Calculated properties

r2SCAN+rVV10 predicts that tetragonal (P42/nmc) HfO2 with Ca on 6.25% of the cation sites and Mo on 6.25% of the cation sites (stress-free, one quasi-random Hf28Ca2Mo2O64 cell) (remark: not checked against measurements; the tetragonal cell is distorted, and is tetragonal only on average) has a shortest pseudocubic lattice parameter of 5.074 angstrom, an intermediate-length cell edge in the pseudocubic setting of 5.101 angstrom and a maximum pseudocubic lattice parameter of 5.164 angstrom. transition-state theory on optB88-vdW//r2SCAN+rVV10 gives the reaction [C5HF6O2]* + HfCp(NMe2)3 → NMe2* + [C5HF6O2]Hf(C5H5)(NMe2)2* (HfCp(NMe2)3 = (cyclopentadienyl)tris(dimethylamido)hafnium) at a full inhibitor layer of hexafluoroacetylacetone (enol) (bound by Hhfac → C5HO2F6* + ½ H2; 2.5 per nm²) on clean Ru(0001) (1.57 nm² cell, gas at 10 Pa) (remark: not checked against measurements; from a constrained structure, not a true saddle; the final products' energy is unknown; with estimated vibrations) a log10 of the site-normalised net rate (s⁻¹) at 150 °C, parallel reactions not considered of -40.7, a log10 of the site-normalised net rate (s⁻¹) at 250 °C, parallel reactions not considered of -34.2 and a log10 of the site-normalised net rate (s⁻¹) at 350 °C, parallel reactions not considered of -29.8. optB88-vdW//r2SCAN+rVV10 gives RuO4 adsorbed on a full inhibitor layer of HCOOH (bound by HCOOH + OH* → CHO2* + H2O; 4.1 per nm²), less one molecule per cell, on OH-terminated amorphous SiO₂ (4.1 OH nm⁻²) (1.45 nm² cell) (remark: not checked against measurements; one patch of a glass that a learned potential made; the slab has a lower form) an E_ads of the molecule (negative = bound) of -0.75 eV. transition-state theory on ωB97M-V//r2SCAN+rVV10 gives the reaction HfCl4 → HfCl3* + Cl* at a full inhibitor layer of hexanethiol (bound by HexSH + OH* → C6H13S* + H2O; 4.2 per nm²), less one molecule per cell, on OH-terminated amorphous HfO₂ (6.7 OH nm⁻²) (1.19 nm² cell, gas at 10 Pa) (remark: not checked against measurements; an unconfirmed saddle; one patch of a glass that a learned potential made; with estimated vibrations) a common logarithm of the forward reaction rate coefficient (per second, from the adsorbed state) at 250 °C of 1.3. PBE0-D3(BJ)//ωB97X-D3(BJ) predicts that gaseous NiCl2(AsH3) (name: (arsine)dichloronickel) (remark: the singlet is spin-contaminated, so the true gap may differ much) has an electronic energy of the singlet state with respect to the triplet state of 0.38 eV. B2GP-PLYP-D3(BJ)//ωB97X-D3(BJ) gives the gas-phase dissociation SiCl3(NEtMe) → SiCl2(NEtMe) + Cl (remark: not checked against measurements) a bond dissociation energy at 0 K of 4.66 eV. LAK + Boltzmann transport gives body-centered cubic Mo(211) with one adsorbed S atom in each surface cell (146 Å² surface cell) (remark: the same calculation in r2SCAN missed its lab check) a complement of the specularity parameter, 1 - p (0 for specular scattering) of 0.520, an excess resistivity × film thickness per surface, thick-film limit, mean over current directions of 6.17 μΩ cm nm, a dρ/d(1/t) per surface in the thick-film limit, J ∥ [11̄1̄] of 5.48 μΩ cm nm, a dρ/d(1/t) per surface in the thick-film limit, J ∥ [011̄] of 6.87 μΩ cm nm, a diffuse scattering cross-section per defect, σ_diff of 22.8 Å² and an increase in ρt over the clean surface, normalized to 1 defect per nm² of 2.71 μΩ cm nm. DFT-PBEsol predicts that TiO₂ (anatase, 8 f.u. cell, 1 Zr in place of Ti) ((001) film at +2% biaxial strain, space group P2, the ideal anatase cell's axes a ≤ b) (remark: not checked against measurements) has a unit cell parameter a of 3.872 angstrom, a b of 3.872 angstrom, a lattice parameter c of 9.459 angstrom, a unit-cell volume per formula unit (V/Z) of 35.45 Å^3 and a largest cell-angle deviation Δθ_max from 90° of 0.2 degrees.